{"formula": "cubic perovskite cesium cadmium tribromide", "xc": "PW91", "effective mass of electrons [m₀]": 0.14}